Simulation summary

AM05 run on trigonal TaAlN2(11-20) surface [P3m1], 4.7 Å slab finished: density of states within about 0.2 eV of the Fermi level = 0.297 states/eV per atom
r²SCAN run on orthorhombic BaPtNiAl5(100) surface [Imm2], 6.2 Å slab finished: density of states within about 0.2 eV of the Fermi level = 0.561 states/eV per atom
PBEsol run on Au3Ag4, (001) thin film, ~12 Å thick, outermost Ag replaced by Hg finished: density of states within about 0.2 eV of the Fermi level = 0.280 states/eV per atom
vdW-DF2 run on SrMg2Ag4, (100) thin film, thickness t ≈ 11 Å (ordered-cell indices), Pd substitution at the outermost Ag sites (remark: doubtful) finished: density of states within about 0.2 eV of the Fermi level = 0.381 states/eV per atom
r²SCAN run on IrB [P4/nmm], (100) surface, 12.8 Å film finished: density of states within about 0.2 eV of the Fermi level = 0.367 states/eV per atom
vdW-DF-cx run on orthorhombic Sr3Cu2O5 [Immm] finished: density of states within about 0.2 eV of the Fermi level = 0.233 states/eV per atom
HSE06 run on tetragonal InSnBi(100) surface [I4mm], 7.2 Å slab (remark: doubtful) finished: density of states within about 0.2 eV of the Fermi level = 0.290 states/eV per atom
LDA run on tetragonal CaInAs(110) surface [P4/nmm], 11.7 Å slab finished: density of states within about 0.2 eV of the Fermi level = 0.272 states/eV per atom
r²SCAN run on tetragonal TaNb2CrN2(100) surface [P4/nmm], 4.6 Å slab finished: density of states within about 0.2 eV of the Fermi level = 0.674 states/eV per atom
PBEsol run on tetragonal MoAl4(100) surface [I4/m], 16.4 Å slab finished: density of states within about 0.2 eV of the Fermi level = 0.557 states/eV per atom
PBEsol run on VNi, (110) thin film, approximately 9 Å thick, {100} in cubic notation, with platinum replacing the outermost nickel finished: density of states within about 0.2 eV of the Fermi level = 1.206 states/eV per atom
r²SCAN+rVV10 run on Ir3Rh [P63/mmc], (0001) surface, 6.6 Å film finished: density of states within about 0.2 eV of the Fermi level = 1.685 states/eV per atom
PBEsol run on hexagonal Ti2In(11-20) surface [P63/mmc], 9.4 Å slab finished: density of states within about 0.2 eV of the Fermi level = 1.507 states/eV per atom
PBEsol run on ScInMnSe3 [Cmcm], (110) surface, 3.7 Å film (remark: not the ground state) finished: density of states within about 0.2 eV of the Fermi level = 0.273 states/eV per atom, spin polarisation near the Fermi level = -22.38 %, largest spin moment on one atom = 3.836 μB
r²SCAN+D3(BJ)-ATM run on tetragonal TiAu2(101) surface [I4/mmm], 15.8 Å slab finished: density of states within about 0.2 eV of the Fermi level = 0.581 states/eV per atom, spin polarisation near the Fermi level = 18.15 %, largest spin moment on one atom = 0.641 μB
HSE12 run on cubic NbW2Mo(110) surface [F-43m], 4.5 Å slab (remark: doubtful) finished: density of states within about 0.2 eV of the Fermi level = 0.528 states/eV per atom
PBEsol run on Ti2MoAl, (110) thin film, ~14 Å thick, outermost Ti replaced by W finished: density of states within about 0.2 eV of the Fermi level = 0.659 states/eV per atom
r²SCAN+SOC run on hexagonal CaYRh4Sn2(11-20) surface [P-6m2], 4.4 Å slab finished: density of states within about 0.2 eV of the Fermi level = 0.808 states/eV per atom
HSE06 run on tetragonal VW2(001) surface [I4/mmm], 13.9 Å slab finished: density of states within about 0.2 eV of the Fermi level = 0.786 states/eV per atom
PBEsol run on NbCo2Cu [Fm-3m], (110) surface, 10.2 Å film finished: density of states within about 0.2 eV of the Fermi level = 0.779 states/eV per atom
PBEsol run on tetragonal CaAl4(100) surface [I4/mmm], 8.6 Å slab (remark: doubtful) finished: density of states within about 0.2 eV of the Fermi level = 0.377 states/eV per atom
HSE06 run on rhombohedral InAu2SbBi2 [R3m] finished: density of states within about 0.2 eV of the Fermi level = 0.339 states/eV per atom
HISS run on perovskite rubidium copper trifluoride(100) surface [I4/mcm], 8.8 Å slab finished: density of states within about 0.2 eV of the Fermi level = 0.169 states/eV per atom
PBEsol run on tetragonal TaPd(110) surface [P4/nmm], 11.6 Å slab finished: density of states within about 0.2 eV of the Fermi level = 0.746 states/eV per atom